Ni₆BGa₂ (P6̄2m, #189) was studied in DFT (PBE), where its atomic volume equals 11 Å^3/atom. InGaO₃ (Cm, #8) (under uniaxial strain of +2% in the [010] direction, other dimensions fixed) was studied in HSEsol, where its theoretical bandgap energy equals 2.6 eV. As measured, unstrained InGaO3 (β-Ga2O3 type, C2/m) has a band gap of 3.3 eV (approximate). Within DFT (PBEsol), Na2TaNbO6 (Fm-3m) is found to have a ΔE_f of -2.6 eV/atom. Li₄Co₃OF₈ (Cm, #8) (-2% equibiaxial strain in (100)) was studied in SevenNet-0 (machine-learned potential), where its atomic volume equals 10 Å^3/atom. Within DFT (LDA), Sc₂B₃N₅ (C2, #5) is found to have an atomic volume of 8 Å^3/atom. AuAgPb₃ (C2, #5) (-4.5% uniaxial strain parallel to [001]) was studied in PET-MAD-S 1.6 (machine-learned potential), where its ΔE vs. the undeformed cell equals 3.249 meV atom⁻¹ and its σ (uniaxial, tension positive) equals -0.938 GPa. Within DFT (PBE), a 2D sheet of WSSe (remark: without LO-TO splitting) is found to have an ω_max(Γ) of 411 cm⁻¹. Within MACE-MPA-0 (machine-learned potential), CsKNb2O6 (P4/mmm) is found to have an atomic volume of 14 Å^3/atom. Within DFT (PBE), BaF2 (Fm-3m) (on the lattice of SrF2) is found to have a theoretical smallest valence-to-conduction band gap at the same k-point of 7.708 eV. When unstrained BaF2 (fluorite, Fm-3m) is measured, the smallest direct gap is 11.0 eV (single crystal, Γ15-Γ1 interband transition, above exciton peak, reflection spectra). Within hybrid DFT (HSE06), KTlCl₂ (P3̄m1, #164) is found to have a theoretical smallest valence-to-conduction band gap at the same k-point of 4.514 eV. Within DFT (PBE), NbVC (P3m1, #156) (+4.5% equibiaxial strain in (112̄0)) is found to have a theoretical bandgap energy of 0.0 eV. CrMn2S3 (C2/m) was studied in DFT (PBEsol), where its ΔE_f equals -0.6 eV/atom. Within PBE+U, ZrTaF6 (Fm-3m) is found to have a density of states N(E) averaged over approximately E_F ± 0.2 eV of 0.880 states/eV per atom. Within DFT (r2SCAN), CdZnS₂ (Ima2, #46) (-3% equibiaxial strain in (100)) is found to have an atomic volume of 22 Å^3/atom. A 2D sheet of MoSe₂ (in-plane uniaxial ε = +2.4%, ⊥ shortest lattice translation) was studied in HSE03, where its electron affinity equals 3.9 eV. trigonal Mg₃As₂ was studied in DFT (PBEsol) (remark: doubtful: the k-points may have missed a band edge, or a crossing of bands), where its electron effective mass equals 0.32 m0.